[r2SCAN meta-GGA] Ir₃Mn (Pm3̄m): shear modulus μ = 163 GPa, Young modulus = 411 GPa
[r2SCAN+rVV10] SrZnC₂O₆ (R3̄): density = 3.98 g/cm3, energy relative to the most stable decomposition products = 28 meV atom⁻¹, cohesive energy = 5.65 eV per atom
[r2SCAN meta-GGA] Bi₄Cu₃Nd₃ (I4̄3d): enthalpy of formation = -0.7 eV per atom
[r2SCAN meta-GGA] Mo₂V₃B₆ (Cmmm), (101) surface plane: surface energy γ = 2.9 J/m2
[r2SCAN+rVV10] Ra2GaPS5 (Pnma), no spin: bulk elastic modulus = 29 GPa
[r2SCAN meta-GGA] AlNi₆Si (P4/mmm): enthalpy of formation = -0.4 eV per atom
[r2SCAN+rVV10] AuCsTe (Pmma): shear modulus μ = 7 GPa, Young modulus = 19 GPa
[r2SCAN meta-GGA] Li2SbSe3 (P-1): volume per atom = 25 Å³/atom